First-principles data

crystal & symmetry & method & ΔE$_{f}$ [eV atom⁻¹] \\
\hline
Ba$_{2}$Mn$_{4}$As$_{2}$Te$_{3}$ & I4/mmm & r²SCAN+rVV10 & -1.0 \\